DFT results

| formula | system | method | remark | soft-mode frequency along the a axis [cm⁻¹] | soft TO mode frequency for E ∥ b [cm⁻¹] | ω_soft (E ∥ c) [cm⁻¹] | soft-mode share of the a-axis lattice permittivity | relative weight of the soft mode in the phonon part of the permittivity (E ∥ b) | fractional soft-mode contribution to ε_ion along c |
|---|---|---|---|---|---|---|---|---|---|
| (111)-oriented SrZrO₃/BaZrO₃ perovskite superlattice | 1 and 1 cation planes in turn, stress-free, space group Pmn21, pseudocubic axes a ≤ b ≤ c | DFT-LDA | the same calculation in r2SCAN+rVV10 missed its lab check; the cell is polar, so this may be a frozen ferroelectric's response | 116 | 127 | 127 | 0.13 | 0.13 | 0.13 |
| Sr-substituted rocksalt CaO (8 Sr_Ca per 16-f.u. cell) | SQS, no configurational averaging, zero stress, space group: P1, pseudocubic axes: a ≤ b ≤ c | r2SCAN+rVV10 | this method missed its lab check | 187 | 178 | 181 | 0.20 | 0.14 | 0.11 |
| perovskite CaTiO₃ with 1 Bi and 1 K co-substituted on the Ca site in 8 formula units | lowest-energy configuration found, zero stress, Pmm2, pseudocubic axes a ≤ b ≤ c | r2SCAN+rVV10 | this method missed its lab check; the perovskite cell's tilts and polarity may come from its cation order; functionals give different space groups; the cell is polar, so this may be a frozen ferroelectric's response | 41 | 35 | 157 | 0.41 | 0.90 | 0.16 |
| perovskite SrZrO₃ with 1 Zn substituting for Zr and 1 O vacancy per 8 formula units | lowest-energy configuration found, zero stress, space group P1, pseudocubic axes with a ≤ b ≤ c | DFT-LDA | the same calculation in r2SCAN+rVV10 missed its lab check | 215 | 219 | 215 | 0.05 | 0.21 | 0.10 |